First-principles data

Task: estimate the GFN1-xTB (tight binding) result for Ga₆AlInP₈ (space group #6).
Answer: energy of mixing from Ga3AlP4 and Ga3InP4 in the R3m structure -26.33 meV/atom